Within HSE06, AgBF4 (space group #63) is found to have an E_form of -2.48 eV atom⁻¹. Within HSE06, GaAlSb2 (space group P21/m) (remark: doubtful: it includes the strain energy of another functional's geometry) is found to have an E_form of -0.14 eV atom⁻¹. Lu2Si2O7 (space group #227) was studied in r2SCAN+rVV10, where its E_form equals -3.45 eV atom⁻¹. Mg2SnPbPAs3 (space group #1) was studied in optB86b-vdW, where its E_form equals -0.21 eV atom⁻¹. Ge3Si5 (space group I-42m) was studied in GGA-PBEsol, where its E_form equals 0.01 eV atom⁻¹. Within vdW-DF-cx, FeCu3 (space group #123) (remark: doubtful: it includes the strain energy of another functional's geometry) is found to have an E_form of 0.21 eV atom⁻¹. Sb2SO6 (space group #15) was studied in HSE06 (remark: doubtful: it includes the strain energy of another functional's geometry), where its E_form equals -1.28 eV atom⁻¹. ordered CoNiGe0.5Si0.5 (space group #99) was studied in RPA@PBEsol (remark: doubtful: it includes the strain energy of another functional's geometry), where its E_form equals -0.18 eV atom⁻¹. Within rev-vdW-DF2, Si3Sn (space group Pm-3m) is found to have an E_form of 0.62 eV atom⁻¹. Within r²SCAN, ScZn2Al (space group P4/mmm) is found to have an E_form of -0.36 eV atom⁻¹. Within GGA-PBEsol, Nb4ZnC2S (space group P-6m2) is found to have an E_form of -0.69 eV atom⁻¹. CsTlTaSI5 (space group #44) was studied in MACE-MPA-0 (machine-learned potential) (remark: doubtful: it relaxed to a cell whose proportions differ from the given one's by over 8%), where its E_form equals -0.93 eV atom⁻¹. Within GGA-PBEsol, VAlO2 (space group #166) is found to have an E_form of -1.99 eV atom⁻¹. ordered In0.5GaAl0.5O3 (space group #1) was studied in HSE06, where its E_form equals -2.10 eV atom⁻¹. Within PET-OMat-S (machine-learned potential), VCu (space group Pm-3m) is found to have an E_form of 0.30 eV atom⁻¹. Within SevenNet-l3i5 (machine-learned potential), MnCo4Cd2In (space group #47) (remark: doubtful: it relaxed to a cell whose proportions differ from the given one's by over 8%) is found to have an E_form of 0.26 eV atom⁻¹. Mg3Ru2Ag (space group #123) was studied in r²SCAN, where its E_form equals 0.04 eV atom⁻¹. Within PBEsol+D3(BJ), BaCaSiBi (space group Pmmm) (remark: doubtful: it includes the strain energy of another functional's geometry) is found to have an E_form of -0.45 eV atom⁻¹. Within WC, TaWN2 (space group #36) (remark: doubtful: it includes the strain energy of another functional's geometry) is found to have an E_form of -1.03 eV atom⁻¹. Within TM, V5Sn (space group #65) (remark: doubtful: it includes the strain energy of another functional's geometry) is found to have an E_form of -0.11 eV atom⁻¹. Within r²SCAN, CaHgZn2Te4 (space group #82) is found to have an E_form of -0.70 eV atom⁻¹. CaGaSi (space group #74) was studied in r²SCAN, where its E_form equals -0.36 eV atom⁻¹. Within vdW-DF3-opt2, ordered Sr0.5Ca0.5RuSi0.75Ge0.25 (space group #107) is found to have an E_form of -0.59 eV atom⁻¹. Y4C3 (space group #220) was studied in r²SCAN, where its E_form equals -0.46 eV atom⁻¹.